Simulation summary

Formula & Space group & Case & Theory & Remark & ω_max(Γ) [1/cm] \\
\hline
Rb2HgSiSe4 & I-42m & on the lattice of K2HgSiSe4 & HISS & without LO-TO splitting & 430 \\
orthorhombic Hf2PdSi2 & Immm & - & DFT (PBEsol) & without LO-TO splitting & 465 \\
hexagonal B4TaV & P6/mmm & - & PET-OMAD-S (machine-learned potential) & without LO-TO splitting & 856 \\
trigonal AlCl6Cs2Li & P-3m1 & - & r2SCAN meta-GGA & without LO-TO splitting & 421 \\
tetragonal AsAu2CuSe4 & I-42m & - & DFT (PBEsol) & without LO-TO splitting & 205 \\
ZrAuZn4 & P6/mmm & +0.8% biaxial strain in the (11-20) plane & DFT (PBEsol) & without LO-TO splitting & 227 \\
tetragonal CdKNaTe2 & I-4m2 & - & PET-OMat-S (machine-learned potential) & without LO-TO splitting & 199 \\
monoclinic Cd2Hg2Mg2S5Te & C2 & +3% [010] uniaxial strain & r2SCAN meta-GGA & without LO-TO splitting & 340 \\
tetragonal AuPt2Zn & I-4m2 & -3% equibiaxial strain in (001), other strain components zero & MACE-MPA-0 (machine-learned potential) & without LO-TO splitting & 188 \\
Sc6SbAs3Se2 & C2 & - & PET-OMAD-S (machine-learned potential) & without LO-TO splitting & 273 \\
trigonal ordered Ba0.5Sr0.5CaOTe & P3m1 & - & DFT (PBEsol) & without LO-TO splitting & 543 \\
CeCoGe3 & I4mm & +1% uniaxial strain along [100], other dimensions held & PET-OMat-S (machine-learned potential) & without LO-TO splitting & 291 \\
rhombohedral GeSY2 & R-3m & - & HSE06 hybrid DFT & without LO-TO splitting & 241 \\
monoclinic ordered AuAlS0.5Se1.5 & C2 & - & rVV10+U & without LO-TO splitting & 367 \\
monoclinic Ag2HfIn & P2/m & - & HSE06 hybrid DFT & without LO-TO splitting & 166 \\
AgCuAl & I4mm & - & r2SCAN meta-GGA & doubtful: it relaxed to a cell whose proportions differ from the given one's by over 8%; without LO-TO splitting & 260 \\